Simulation summary

Within PET-OMat-S+D3(BJ) (machine-learned potential), HgPbTe2 in P-4m2 is found to have a formation energy from the elements of -0.06 eV per atom.
MgMnO₂ in R3m was studied in PBE, where its formation energy from the elements equals -1.95 eV per atom.
TiHf in Pmm2 was studied in r2SCAN (remark: doubtful: it includes the strain energy of another functional's geometry), where its formation energy from the elements equals 0.02 eV per atom.
AlIn in P4/mmm was studied in PET-OMat-S (machine-learned potential) (remark: doubtful: it relaxed to a cell whose proportions differ from the given one's by over 8%), where its formation energy from the elements equals 0.18 eV per atom.
Within LDA, Li₂CaSi₂O₆ in R-3 (remark: doubtful: it includes the strain energy of another functional's geometry) is found to have a formation energy from the elements of -2.72 eV per atom.
Within PW91, K₄SnTe₄ in P-43m is found to have a formation energy from the elements of -0.79 eV per atom.
Within LDA, SnSi7C8 in Pm (remark: doubtful: it includes the strain energy of another functional's geometry) is found to have a formation energy from the elements of -0.06 eV per atom.
Within PET-MAD-S 1.6 (machine-learned potential), AuYS2 in P3m1 is found to have a formation energy from the elements of -1.27 eV per atom.
BaTaInSi₂ in Cmmm was studied in revTPSS (remark: doubtful: it includes the strain energy of another functional's geometry), where its formation energy from the elements equals -0.08 eV per atom.
Within PET-OMAD-S (machine-learned potential), a 2D slab of TaMoTe₄ is found to have a formation energy from the elements of -0.29 eV per atom.
Within r2SCAN+rVV10, HfTlAlBi₂ in P-4m2 (remark: doubtful: it includes the strain energy of another functional's geometry) is found to have a formation energy from the elements of 0.14 eV per atom.
La₂NiCuSb₄ in P-4m2 was studied in PBE (remark: doubtful: it includes the strain energy of another functional's geometry), where its formation energy from the elements equals -0.72 eV per atom.
Within PET-OMat-S (machine-learned potential), FeCo3Pd2 in P3m1 is found to have a formation energy from the elements of 0.06 eV per atom.
Measurements on ScN (Fm-3m) find a formation enthalpy of -284.5 kJ/mol (single crystal, 298 K). Within optB88-vdW, rock salt scandium(III) nitride is found to have a formation energy from the elements of -2.28 eV per atom.
Within optB88-vdW, Ga₄PAs₃ in R3m (remark: doubtful: it includes the strain energy of another functional's geometry) is found to have a formation energy from the elements of -0.35 eV per atom.
FeSnVO₆ in P4₂nm was studied in PBE+U, where its formation energy from the elements equals -2.00 eV per atom.